Simulation summary

r2SCAN predicts that GeSi11 in Cm (-2.4% biaxial strain in the (001) plane) has a unit-cell parameter a of 14.00 Å, a lattice constant b of 3.753 Å, a lattice parameter c of 9.324 Å, a crystal density of 2.690 g/cm³, a ⟨dNN⟩ of 2.325 Å and a d_min(Si–first shell) of 2.316 Å.

Measurements on CuO (tenorite, C2/c) at ambient pressure find a density of 6450 kg/m³, or 6.45 g/cm³. PBEsol gives NaCl-type CuO (12 GPa) a unit-cell parameter a of 4.105 Å, a crystal density of 7.637 g/cm³, a ⟨dNN⟩ of 2.053 Å, a d_min(O–first shell) of 2.053 Å, a largest O–ligand distance in the first coordination shell of 2.053 Å and a volume change of -4.952 %.

PBEsol predicts that GeN8Si5 in Cc, No. 9 (remark: doubtful) has a hole effective mass (harmonic mean over directions) of 1.410 m0.

GFN1-xTB (tight binding) gives Al2In3NP4 in R3m, No. 160 (remark: without LO-TO splitting) a highest Γ-point phonon frequency of 438 1/cm.

PBEsol gives BrCl2Na3 in I4/mmm, No. 139 (+3% biaxial (110) strain at constant perpendicular cell length) a lowest zone-centre optic mode frequency (negative when imaginary) of 57.12 1/cm, an orientationally averaged electronic relative permittivity εr,∞ of 2.634 and a n_avg (long-wavelength limit, mean over directions) of 1.623.

PBE+D3(BJ) gives Mo3SeTe7W in Pm, No. 6 (uniaxially strained by -0.5% along [100]) a N(E) within ~0.4 eV of EF of 0.337 states/eV per atom, a strain energy Es of 0.194 meV atom⁻¹ and a uniaxial stress (tension positive) of -0.602 GPa.

HSE06@PBE gives GeO2Sn in Cmc21, No. 36 (4.5 GPa) a calculated Eg^dir of 2.573 eV.

PBE0@PBE predicts that Ge4SSe2Te in Pm, No. 6 (uniaxially strained by -3% along [010]) has a calculated Eg^dir of 1.991 eV.

revPBE predicts that Cs2Mg3N2S in P6/mmm has a calculated electronic band gap of 0.39 eV.

PBE predicts that Fe4Ge7Mn2Ti2 in I4/mmm, No. 139 has a ΔHf of -0.23 eV per atom.

When unstrained HfO2 (phase not stated) is measured, the density is 10.108 g/cm³ (X-ray diffraction). PBE gives rutile HfO2 in P42/mnm (+3.6% biaxial strain in the (001) plane) a unit-cell parameter a of 5.034 Å, a lattice parameter c of 3.162 Å, a crystal density of 8.721 g/cm³, a ⟨dNN⟩ of 2.101 Å, a d_min(Hf–first shell) of 2.101 Å and a largest Hf–ligand distance in the first coordination shell of 2.176 Å.

PBE gives As3GaIn2 in Imm2, No. 44 (remark: without LO-TO splitting) a highest Γ-point phonon frequency of 235 1/cm.